Calculated properties

According to DFT (PBEsol), a neutral missing Ge atom (v_Ge) in orthorhombic Ni5Ge2 (Cccm, orthorhombic) (28-atom cell, Ni-rich) has an E_f of 1.69 eV.
According to hybrid DFT (HSE06), a neutral missing Mg atom (v_Mg) (next to 4 Ag and 10 Mg) in trigonal Mg6Ag2Ga (P-3m1, trigonal) (36-atom cell, from the pure elements) (remark: doubtful: it includes the strain energy of another functional's geometry) has an E_f of 0.11 eV.
According to DFT (PBEsol), a neutral missing La atom (v_La) in rhombohedral La6SnO12 (R-3, rhombohedral) (38-atom cell, from the pure elements) has an E_f of 13.81 eV.
At the rev-vdW-DF2 level, a neutral Nb-on-W antisite defect (Nb_W) in orthorhombic Nb2WSi6 (C222, orthorhombic) (36-atom cell, from the pure elements) (remark: doubtful: it includes the strain energy of another functional's geometry) shows an E_f of -0.75 eV.
According to r2SCAN+D3(BJ)-ATM, a neutral interstitial O atom (O_i) in cubic YbAl2 (Fd-3m, cubic) (24-atom cell, Yb-rich) has an E_f of -3.84 eV.
According to DFT (PBEsol), neutral interstitial Sr (Sr_i) in tetragonal Sr2MgIn7 (P-4m2, tetragonal) (40-atom cell, from the pure elements) has an E_f of 1.52 eV.
According to DFT (PBEsol), a neutral As-on-P antisite defect (As_P) (site 6 of 6) in rhombohedral GaAl6P6As (R3m, rhombohedral) (42-atom cell, from the pure elements) has an E_f of 0.31 eV.
According to DFT (PBEsol), a neutral missing W atom (v_W) in orthorhombic SrCa2WN4 (Pmn2_1, orthorhombic) (32-atom cell, from the pure elements) has an E_f of 7.62 eV.
At the DFT (PBEsol) level, a neutral missing Sn atom (v_Sn) in monoclinic Ag2HgSnS3Te (Cm, monoclinic) (32-atom cell, from the pure elements) shows an E_f of 2.32 eV.
According to optB88-vdW, a neutral missing La atom (v_La) in hexagonal La2PdAgGe2 (P-6m2, hexagonal) (24-atom cell, from the pure elements) (remark: doubtful: it includes the strain energy of another functional's geometry) has an E_f of 4.21 eV.
According to r2SCAN-L, a neutral interstitial B atom (B_i) in tetragonal CrPd4Au4 (I4/mmm, tetragonal) (27-atom cell, from the pure elements) (remark: not the ground state; doubtful: it includes the strain energy of another functional's geometry) has an E_f of 0.34 eV.
At the PET-OMat-S (machine-learned potential) level, a neutral missing S atom (v_S) (site 3 of 5) in monoclinic Mg2Pb5S5Se2 (Cm, monoclinic) (42-atom cell, from the pure elements) shows an E_f of 1.99 eV.